- H-covered Cu(111) at a coverage of 13.7 H atoms/nm², starting from the clean surface, 0.66 nm² cell: r²SCAN+rVV10 initial mean Bader charge of surface Cu later bonded to 2 added H -0.03 e, q_Cu from Bader analysis, averaged over surface Cu with 2 bonded added H, after modification 0.20 e, initial mean bond distance to back-bonded Cu neighbours, intact bonds, for surface Cu that takes up 2 added H 2.513 angstrom, mean bond distance from surface Cu carrying 2 added H to its back-bonded Cu neighbours, intact bonds, after modification 2.523 angstrom
- initially bare anatase TiO2(101), after adsorbing 0.9 HBr per nm², 1.16 nm² cell: r²SCAN+rVV10 initial mean Bader charge of surface Ti later bonded to 1 added Br 2.29 e, q_Ti from Bader analysis, averaged over surface Ti with 1 bonded added Br, after modification 2.29 e, average backbond length to O before the modification for surface Ti bound to 1 of the added Br (intact backbonds only) 1.912 angstrom, avg. Ti-O back bond length, modified surface, intact bonds, surface Ti with 1 added Br 1.983 angstrom
- Cl-exchanged OH,H-co-terminated Si(100)-(2×1) (one OH and one H per dimer, every OH on the same side of the row) with 1.7 OH per nm² converted to Cl, 1.18 nm² cell: r²SCAN+rVV10 initial mean Bader charge of surface Si later bonded to 1 added Cl 0.78 e, q_Si from Bader analysis, averaged over surface Si with 1 bonded added Cl, after modification 0.55 e, initial mean bond distance to back-bonded Si neighbours, intact bonds, for surface Si that takes up 1 added Cl 2.378 angstrom, mean bond distance from surface Si carrying 1 added Cl to its back-bonded Si neighbours, intact bonds, after modification 2.375 angstrom
- OH-bearing a-InGaZnO4 + 5.2 HCl(ads)/nm² in a rearranged geometry, 1.16 nm² cell: r²SCAN+rVV10 (remark: a rebuilt layer, which a real surface needn't reach; one patch of a glass that a learned potential made) initial mean Bader charge of surface Ga later bonded to 1 added Cl 1.92 e, q_Ga from Bader analysis, averaged over surface Ga with 1 bonded added Cl, after modification 1.89 e, average backbond length to O before the modification for surface Ga bound to 1 of the added Cl (intact backbonds only) 1.864 angstrom, avg. Ga-O back bond length, modified surface, intact bonds, surface Ga with 1 added Cl 1.893 angstrom